First-principles data

Ir [Fm-3m, no. 225], cleavage along a (100) plane decorated with H interstitials, H areal density 27.08 nm⁻², i.e. 2 per 2D primitive cell, uncharged cell, interlayer spacing 1.92 Å at the cut
functional: PBEsol on rescaled r²SCAN geometries
remark: not checked against measurements; the guests by themselves already part the crystal
change in unrelaxed cleavage energy per H atom with respect to the pristine crystal: -1.58 eV
critical stress σ_c for rigid cleavage, estimated at the r²SCAN peak-stress opening: 0.60 GPa
relative shift of the maximum traction from the pure-crystal value, estimated at the opening of maximum traction in r2SCAN: -98.8 %